GaGeKO4 in C2 / r2SCAN meta-GGA / energy relative to the I-4 order with 100% unlike pairs 27.94 meV/atom
AlNaO4Si in C2 / revTPSS (remark: doubtful: it includes the strain energy of another functional's geometry) / energy relative to the I-4 order with 100% unlike pairs 38.95 meV/atom